Calculated properties

| Formula | Space group | Case | Method | Remark | Result |
|---|---|---|---|---|---|
| monoclinic HfO2 | P21/c | Al on Hf's site next to interstitial Li | PBE0 | some electrons of Al_Hf–Li_i(-1) may be the host's own | E(-/0) - E$_{VBM}$ 6.07 eV |
| Dy$_{2}$OS$_{2}$ | Pnma, #62 | missing O atom | r2SCAN with HSE06 band edges | further charges may be stable | number of unpaired electrons per defect of charge +2 0.00; number of unpaired electrons per defect of charge +1 1; number of unpaired electrons per defect of charge 0 0.00 |
| Bi$_{2}$In$_{4}$S$_{9}$ | P$\bar{3}$c1, #165 | In interstitial | r2SCAN with HSE06 band edges | further charges may be stable | E(+/3+) - E$_{VBM}$ 1.42 eV; E$_{CBM}$ - E(+/3+) 0.53 eV |
| CaYAuTe$_{3}$ | P2$_{1}$/m, #11 | (100) surface, terminated by Te over Au | r2SCAN+rVV10 | - | displacement of surface tellurium atoms away from the middle of the slab 0.18 Å |
| FeCo$_{3}$Ga$_{2}$ | P4/mmm, #123 | (001) surface, terminated by Co over Fe and, on the other side, terminated by Ga over Co and Ga | r2SCAN | - | average surface energy of the two slab faces 2.33 J/m^2; mean surface stress (f$_{xx}$ + f$_{yy}$)/2 (tension positive) 2.5 N/m |
| beta-Li$_{3}$TaO$_{4}$ | - | Ti on the Ta site, in the growth that favours it most | r2SCAN with HSE06 band edges | further charges may be stable | defect formation energy E^f for a mid-gap Fermi level -0.41 eV |
| GaAs | - | complex of a missing As atom and O on the As site | HSE06 | the host may rearrange around O_As–v_As(+2); the host may rearrange around O_As–v_As(0); O_As–v_As can rearrange into a lower defect | E(0/2+) - E$_{VBM}$ 0.41 eV; E$_{CBM}$ - E(0/2+) 0.93 eV |
| Ti$_{4}$ZnN$_{2}$ | Cmcm, #63 | (010) surface, terminated by a half layer of Ti over Ti | r2SCAN | - | displacement of surface titanium atoms away from the middle of the slab -0.34 Å |
| K$_{4}$BeP$_{2}$ | R$\bar{3}$m, #166 | missing K atom, site 6c at 0 0 0.21 | r2SCAN+rVV10 with HSE06 band edges | further charges may be stable | E(-/0) - E$_{VBM}$ 0.77 eV; E$_{CBM}$ - E(-/0) 1.12 eV |
| YAgTe2 | P-421m | Sr on Ag's site | HSE06 | - | E(0/+) - E$_{VBM}$ 1.43 eV; E$_{CBM}$ - E(0/+) 0.02 eV |
| wurtzite-derived CdGeN$_{2}$ | - | Al on the Ge site | r2SCAN with HSE06 band edges | further charges may be stable | E(-/0) - E$_{VBM}$ 0.58 eV; E$_{CBM}$ - E(-/0) 1.68 eV |
| In$_{2}$Ti$_{2}$O$_{7}$ | C2/m, #12 | F on the O site, site 2c at 0 0 0.5 | r2SCAN with HSE06 band edges | further charges may be stable | number of unpaired electrons per defect of charge +1 0.00; number of unpaired electrons per defect of charge 0 1 |